With r²SCAN, we obtain for Zn₂Au₂AgSc (P-3m1, trigonal) a mean Bader basin volume (Sc) of 11.0 Å³, a mean Bader basin volume (Ag) of 17.6 Å³, a mean Bader basin volume (Au) of 23.7 Å³ and a mean Bader basin volume (Zn) of 13.3 Å³.